Al5W (P6322), substitutional Pb impurity at the Al site (Pb_Al) (site 1 of 3), 1 in 40; SG4; density of states N(E) averaged over approximately E_F ± 0.4 eV 0.205 states/eV per atom
Co5NiSe8 (I-4m2), neutral Ni interstitial, 28-atom cell; DFT-PBEsol; density of states N(E) averaged over approximately E_F ± 0.4 eV 0.544 states/eV per atom
AlFrGe (P4/nmm), substitutional Si impurity at the Ge site (Si_Ge), 1 in 8; HSE12 (remark: doubtful); density of states N(E) averaged over approximately E_F ± 0.4 eV 0.084 states/eV per atom
Hf2Mo2C3Si (P3m1), P substituting for C (site 1 of 6), 16.7% P; HISS; density of states N(E) averaged over approximately E_F ± 0.4 eV 0.329 states/eV per atom
Ge2Ni2Pd (P1), substitutional Au impurity at the Pd site (Au_Pd) (12-fold site), 1 in 6; DFT-r2SCAN; density of states N(E) averaged over approximately E_F ± 0.4 eV 0.411 states/eV per atom
AlCu2GaPd2Zr2 (P-4m2); DFT-r2SCAN; density of states N(E) averaged over approximately E_F ± 0.4 eV 0.388 states/eV per atom
V2W4CN5 (P3m1), S substituting for N (site 5 of 5), 5% S; r2SCAN+SOC (remark: doubtful: the cells may differ in a second way, such as a distortion that only some of them made, so their differences needn't come from the stated change); density of states N(E) averaged over approximately E_F ± 0.4 eV 0.263 states/eV per atom
TaRuCoGa (F-43m), neutral Ru-on-Co antisite, 32-atom cell; DFT-r2SCAN; density of states N(E) averaged over approximately E_F ± 0.4 eV 0.344 states/eV per atom; electron spin polarization in an energy window around E_F 89.06 %; total spin moment per cell 7.022 μ_B; highest spin magnetic moment among all atomic sites 1.239 μ_B
CHfNZr (P3m1), neutral antisite Hf on the Zr sublattice (Hf_Zr) (site 2 of 3), 36-atom cell; DFT-PBEsol; density of states N(E) averaged over approximately E_F ± 0.4 eV 0.230 states/eV per atom
CuPd2Sn (P4/mmm), neutral antisite Cu on the Sn sublattice (Cu_Sn), 32-atom cell; DFT-HSE06; density of states N(E) averaged over approximately E_F ± 0.4 eV 0.322 states/eV per atom
CaMg5Sc4 (P4/mmm), substitutional Lu impurity at the Sc site (Lu_Sc) (next to 8 Mg and 6 Sc), 1 in 16; rev-vdW-DF2; density of states N(E) averaged over approximately E_F ± 0.4 eV 1.016 states/eV per atom
HgMnTe2 (R-3m); optB86b-vdW; density of states N(E) averaged over approximately E_F ± 0.4 eV 0.564 states/eV per atom; electron spin polarization in an energy window around E_F -5.47 %; highest spin magnetic moment among all atomic sites 3.133 μ_B
C3N2Ti8 (C2/m), neutral Ti vacancy (V_Ti) (next to 2 C and 1 N), 26-atom cell; HISS; density of states N(E) averaged over approximately E_F ± 0.4 eV 0.336 states/eV per atom
La2PtRhZn4 (Amm2); DFT-HSE06; density of states N(E) averaged over approximately E_F ± 0.4 eV 0.389 states/eV per atom
CrSi (chromium monosilicide) (P4/nmm), neutral antisite Cr on the Si sublattice (Cr_Si), 32-atom cell; DFT-r2SCAN; density of states N(E) averaged over approximately E_F ± 0.4 eV 0.501 states/eV per atom; electron spin polarization in an energy window around E_F 7.78 %; total spin moment per cell 2.169 μ_B; highest spin magnetic moment among all atomic sites 2.375 μ_B
C3Cr2Ta4 (P3m1), neutral native Cr interstitial (Cr_i), 36-atom cell; DFT-r2SCAN; density of states N(E) averaged over approximately E_F ± 0.4 eV 0.468 states/eV per atom
MoSi2Zr2 (P4/mbm); TPSS; density of states N(E) averaged over approximately E_F ± 0.4 eV 0.403 states/eV per atom
MAX-phase CGaV2; r2SCAN+rVV10; density of states N(E) averaged over approximately E_F ± 0.4 eV 0.563 states/eV per atom
Ca2Pt3Si4Ti (P-4m2), neutral Si vacancy (V_Si) (site 1 of 3), 40-atom cell; DFT-HSE06; density of states N(E) averaged over approximately E_F ± 0.4 eV 0.374 states/eV per atom
Mg3Pt2PdGa3 (P31m); rVV10; density of states N(E) averaged over approximately E_F ± 0.4 eV 0.331 states/eV per atom
Hf2ZrNi (P4/mmm), Ti substituting for Hf, 1 in 16; r2SCAN+SOC; density of states N(E) averaged over approximately E_F ± 0.4 eV 0.944 states/eV per atom
BaCu2P2 (Cmme), substitutional As impurity at the P site (As_P) (4-fold site), 1 in 12; DFT-r2SCAN; density of states N(E) averaged over approximately E_F ± 0.4 eV 0.351 states/eV per atom
NZr4 (Pm-3m), substitutional C impurity at the N site (C_N), 1 in 8; r2SCAN+rVV10; density of states N(E) averaged over approximately E_F ± 0.4 eV 0.816 states/eV per atom
AlAs3Ga4InN3 (P3); BLYP; density of states N(E) averaged over approximately E_F ± 0.4 eV 0.145 states/eV per atom